crystal	space group	theory	wavenumber of the lowest-lying optical phonon at the Brillouin zone centre (negative if imaginary) [cm^-1]
monoclinic Ta2VCo2Ru intermetallic	C2/m	DFT (PBEsol)	78.42